Computed values

Cs2LuAgBr6 in Fm-3m, neutral Cs vacancy, 30-atom cell, from the pure elements / SevenNet-l3i5 (machine-learned potential) / energy of formation: 3.15 eV
trigonal Zr6CoAs2 in P31m, No. 157, neutral missing As atom (VAs), 27-atom host supercell, chemical potentials taken from the elemental phases / HSE (remark: doubtful: it includes the strain energy of another functional's geometry) / energy of formation: 5.25 eV
cubic CuPtSb in F-43m, No. 216, neutral missing Pt atom (VPt), 24-atom host supercell, chemical potentials taken from the elemental phases / GGA-PBEsol / energy of formation: 1.06 eV
tetragonal CaIr4Zn8 in I4/mmm, No. 139, neutral missing Zn atom (VZn) (next to 4 Ir and 6 Zn), 26-atom host supercell, chemical potentials taken from the elemental phases / GGA-PBEsol / energy of formation: 1.97 eV
LiBaP in P-6m2, neutral P vacancy, 54-atom cell, from the pure elements / r2SCAN+D4 / energy of formation: 4.08 eV
tetragonal NbSi4C5 in I-4m2, No. 119, neutral missing Si atom (VSi) (site 2 of 2), 50-atom host supercell, chemical potentials taken from the elemental phases / GGA-PBEsol (remark: doubtful: the cell isn't fully relaxed) / energy of formation: 4.61 eV
rhombohedral Ag3GaBi3S8 in R-3m, No. 166, neutral Ga-on-S antisite defect (GaS) (5-fold site), 30-atom host supercell, chemical potentials taken from the elemental phases / r²SCAN / energy of formation: 0.76 eV
monoclinic Cs2Al2P2S in C2/m, No. 12, neutral P-on-S antisite defect (PS), 35-atom host supercell, chemical potentials taken from the elemental phases / r²SCAN / energy of formation: 2.71 eV
Cu7Sn in Fm-3m, neutral Cu vacancy (next to 10 Cu and 2 Sn), 32-atom cell, Sn-rich / HSE (remark: doubtful: it includes the strain energy of another functional's geometry) / energy of formation: 0.71 eV
PbGaBO4 in Pnma, neutral B vacancy, 28-atom cell, from the pure elements / HSE (remark: doubtful: it includes the strain energy of another functional's geometry) / energy of formation: 10.81 eV
tetragonal Pt9AuCu2 in P4/mmm, No. 123, neutral missing Pt atom (VPt) (site 2 of 4), 48-atom host supercell, chemical potentials taken from the elemental phases / r²SCAN / energy of formation: 1.53 eV
In5GaSb6 in P2, neutral Sb vacancy (next to 1 Ga and 3 In), 24-atom cell, from the pure elements / r2SCAN+D3(BJ) (remark: doubtful: it includes the strain energy of another functional's geometry) / energy of formation: 2.65 eV
rhombohedral BN, neutral H interstitial (H_i), B-rich environment, 50 atoms per supercell / OFR2 (remark: doubtful: it includes the strain energy of another functional's geometry) / energy of formation: 3.15 eV
orthorhombic MgScAlO4 in Imma, No. 74, neutral Sc-on-Al antisite defect (ScAl), 28-atom host supercell, chemical potentials taken from the elemental phases / GGA-PBEsol / energy of formation: -1.04 eV
orthorhombic Ta5WMo6 in Immm, No. 71, neutral W-on-Ta antisite defect (WTa) (site 3 of 3), 24-atom host supercell, chemical potentials taken from the elemental phases / r²SCAN / energy of formation: 0.20 eV
tetragonal Mg4PtCu in I422, No. 97, neutral Pt-on-Cu antisite defect (PtCu), 48-atom host supercell, chemical potentials taken from the elemental phases / r²SCAN / energy of formation: -1.81 eV
orthorhombic CsGdMnSe3 in Cmcm, No. 63, neutral missing Cs atom (VCs), 36-atom host supercell, chemical potentials taken from the elemental phases / r²SCAN (remark: not the ground state; doubtful: it includes the strain energy of another functional's geometry) / energy of formation: 3.43 eV
orthorhombic Mg8AuAl2 in Immm, No. 71, neutral H interstitial (H_i), 44-atom host supercell, chemical potentials taken from the elemental phases / vdW-DF-cx (remark: doubtful: it includes the strain energy of another functional's geometry) / energy of formation: -0.09 eV
tetragonal Ba2MgAu4Zn3 in P-4m2, No. 115, neutral missing Au atom (VAu) (site 3 of 3), 30-atom host supercell, chemical potentials taken from the elemental phases / GGA-PBEsol / energy of formation: 1.59 eV
monoclinic HfTa2SnSe8 in P2/m, No. 10, neutral interstitial Ta (Ta_i), 36-atom host supercell, chemical potentials taken from the elemental phases / PET-MAD-S 1.6 (machine-learned potential) (remark: doubtful: it includes the strain energy of another functional's geometry) / energy of formation: -0.24 eV
cubic Hf2FeCu in Fm-3m, No. 225, neutral Cu-on-Hf antisite defect (CuHf), 32-atom host supercell, chemical potentials taken from the elemental phases / r2SCAN+rVV10 (remark: doubtful: it includes the strain energy of another functional's geometry) / energy of formation: 1.47 eV
Sn2Ge2Si3 in Cm, neutral Sn vacancy (next to 3 Si and 1 Sn), 42-atom cell, from the pure elements / PET-OMat-S (machine-learned potential) (remark: doubtful: a label or description may not fit the structure that was computed) / energy of formation: 0.68 eV
AgNi5Te8 in I-4m2, neutral Ag-on-Te antisite (next to 4 Ni), 28-atom cell, from the pure elements / SevenNet-0 (machine-learned potential) / energy of formation: 1.31 eV
triclinic Hf2Ta3Mo3C8 in P1, No. 1, neutral Mo-on-Ta antisite defect (MoTa) (site 2 of 3), 32-atom host supercell, chemical potentials taken from the elemental phases / GGA-PBEsol (remark: doubtful: the cell isn't fully relaxed) / energy of formation: 1.51 eV